DFT results

Within r2SCAN, Ag3SeS [C2/m] is found to have an average atomic basin volume of silver from Bader analysis of 20.4 Å^3, an average atomic basin volume of selenium from Bader analysis of 25.4 Å^3 and an average atomic basin volume of sulfur from Bader analysis of 22.2 Å^3.
Within r2SCAN, orthorhombic Sr2PdAu3 [Pmm2] is found to have an average atomic basin volume of strontium from Bader analysis of 18.9 Å^3, an average atomic basin volume of palladium from Bader analysis of 25.7 Å^3 and an average atomic basin volume of gold from Bader analysis of 29.0 Å^3.
Within r2SCAN, tetragonal Y4HfP5 [I4/mmm] is found to have an average atomic basin volume of yttrium from Bader analysis of 14.7 Å^3, an average atomic basin volume of hafnium from Bader analysis of 14.6 Å^3 and an average atomic basin volume of phosphorus from Bader analysis of 28.8 Å^3.
Within r2SCAN, La3Rh7Sb4 [C2/m] is found to have an average atomic basin volume of lanthanum from Bader analysis of 20.4 Å^3, an average atomic basin volume of rhodium from Bader analysis of 19.5 Å^3 and an average atomic basin volume of antimony from Bader analysis of 21.6 Å^3.
Within r2SCAN, tetragonal Sc2HfAg [P4/mmm] is found to have an average atomic basin volume of scandium from Bader analysis of 13.4 Å^3, an average atomic basin volume of hafnium from Bader analysis of 31.9 Å^3 and an average atomic basin volume of silver from Bader analysis of 27.4 Å^3.
Within r2SCAN, cubic FeIrP [F-43m] is found to have an average atomic basin volume of iron from Bader analysis of 10.1 Å^3, an average atomic basin volume of iridium from Bader analysis of 17.9 Å^3 and an average atomic basin volume of phosphorus from Bader analysis of 12.0 Å^3.
Nb2PtZn [Pmmm] was studied in r2SCAN, where its average atomic basin volume of niobium from Bader analysis equals 14.7 Å^3, its average atomic basin volume of platinum from Bader analysis equals 20.5 Å^3 and its average atomic basin volume of zinc from Bader analysis equals 14.3 Å^3.
Within r²SCAN+rVV10, CaInBi [Pnma] is found to have an average atomic basin volume of calcium from Bader analysis of 16.2 Å^3, an average atomic basin volume of indium from Bader analysis of 29.2 Å^3 and an average atomic basin volume of bismuth from Bader analysis of 46.9 Å^3.